When a silicon vacancy near the interface of SiO$_2$ with the (001) surface of relaxed Si$_{0.5}$Ge$_{0.5}$ (3.3 Å into the Si0.5Ge0.5 from interface 2, at a site bonded to 2 Ge + 2 Si) is calculated with HISS (remark: one site in one model; a nearby site is lower; a lower state of another sort isn't counted; includes a wider rearrangement of the stack; the same calculation in HSE06 missed its lab check), the thermodynamic charge transition level ε(0/-1) referenced to the Si$_{0.5}$Ge$_{0.5}$ valence band maximum is 0.60 eV.